crystal	system	method	remark	energy relative to the polar form [meV per 4-atom cell]
SnS-structured monolayer GeS	at -1% biaxial strain, in a form with the cell's two metals shifted opposite ways, on the polar form's lattice	r2SCAN	not checked against measurements	256.09
an SnS-type monolayer of GeSe	at -2% strain along the zigzag axis with the other axis held, in a form with the cell's two metals shifted opposite ways, on the polar form's lattice	r²SCAN+rVV10	not checked against measurements; the gap closes away from the polar form, so it's sensitive to the k-mesh	232.45